Simulation summary

thallium technetium oxide TlTcO$_4$ [Pnma]
functional: r²SCAN+rVV10
net magnetization: 0.00 μB/atom

Ti2O3(C2O4) [C2/m]
functional: r²SCAN+rVV10
net magnetization: 0.00 μB/atom

Li$_2$ZnTeSe [P3m1]
functional: r²SCAN
net magnetization: 0.00 μB/atom

calcium beryllium antimonide CaBe$_2$Sb$_2$ [P$\bar{3}$m1]
functional: r²SCAN+rVV10
net magnetization: 0.00 μB/atom